First-principles data

orthorhombic Mg3Ag2Ga2 in Immm was studied in r2SCAN, where its width of hyperbolic range equals 0.00 eV and its mean interband ε2 from 800 to 2500 nm equals 45.

NbWMo in I4mm was studied in r2SCAN, where its width of hyperbolic range equals 0.00 eV and its mean interband ε2 from 800 to 2500 nm equals 41.

Within r2SCAN, tetragonal YMg3Pd4 in P4/mmm is found to have a width of hyperbolic range of 0.00 eV and a mean interband ε2 from 800 to 2500 nm of 41.

rhombohedral CaLaY2In4 in R-3m was studied in r2SCAN, where its width of hyperbolic range equals 0.00 eV and its mean interband ε2 from 800 to 2500 nm equals 28.

Within r2SCAN, tetragonal Sc5Cu2Sb in I4/mcm is found to have a width of hyperbolic range of 0.00 eV and a mean interband ε2 from 800 to 2500 nm of 38.

tetragonal BaMg9Zn2 in I4_1/amd was studied in r2SCAN, where its width of hyperbolic range equals 0.00 eV and its mean interband ε2 from 800 to 2500 nm equals 70.

Within r2SCAN, tetragonal La2Ni4AuSi3 in P-4m2 is found to have a width of hyperbolic range of 0.00 eV and a mean interband ε2 from 800 to 2500 nm of 30.

La2AgAl4Ge3 in P-4m2 was studied in r2SCAN, where its width of hyperbolic range equals 0.00 eV and its mean interband ε2 from 800 to 2500 nm equals 53.

BaPd2Ga5 in Immm was studied in r2SCAN, where its width of hyperbolic range equals 0.00 eV and its mean interband ε2 from 800 to 2500 nm equals 45.

tetragonal MgPt4In3 in I4/mmm was studied in r2SCAN, where its width of hyperbolic range equals 0.00 eV and its mean interband ε2 from 800 to 2500 nm equals 17.

Mg5Au3Sn in P63/mcm was studied in r2SCAN, where its width of hyperbolic range equals 0.00 eV and its mean interband ε2 from 800 to 2500 nm equals 73.

Within r2SCAN, orthorhombic Ni5AgZn6 in Cmmm is found to have a width of hyperbolic range of 0.00 eV and a mean interband ε2 from 800 to 2500 nm of 20.

Within r2SCAN, orthorhombic HoPtAl in Pnma is found to have a width of hyperbolic range of 0.00 eV and a mean interband ε2 from 800 to 2500 nm of 38.

tetragonal LiAg5Cl8 in I-4 was studied in r2SCAN, where its width of hyperbolic range equals 0.00 eV and its mean interband ε2 from 800 to 2500 nm equals 4.0.

Within r2SCAN, orthorhombic Hf4IrPt3 in Pmm2 is found to have a width of hyperbolic range of 0.00 eV and a mean interband ε2 from 800 to 2500 nm of 43.

Within r2SCAN, orthorhombic Y2Zn3Al in Imm2 is found to have a width of hyperbolic range of 0.00 eV and a mean interband ε2 from 800 to 2500 nm of 30.